crystal  space group  system  theory  remark  E_surf [J/m2]
BaAg2SnS2Se2 (100)  C2  12.3 Å thick film  r2SCAN+SOC  doubtful: it includes the strain energy of another functional's geometry  0.30
barite-type BaCrO4 (100)  -  9.0 Å thick film  HSE  -  0.43
ZnAs2  P43212  (001) surface, 9.7 Å film  MS0  doubtful: it includes the strain energy of another functional's geometry  0.41
NbPd (101)  P4/mmm  6.9 Å thick film  SCAN+rVV10  -  2.38
Hf3SiN (110)  Cmcm  6.4 Å thick film  optB88-vdW  doubtful: it includes the strain energy of another functional's geometry  2.46
Rb2CdF2Cl2 (100)  I4/mmm  9.1 Å thick film  HSE  -  0.24
Hf5ZrRu6 (010)  Cmmm  6.8 Å thick film  HSE  doubtful: it includes the strain energy of another functional's geometry  2.71
Hf3NbAl2 (11-20)  P-3m1  9.5 Å thick film  GGA-PBEsol  -  2.01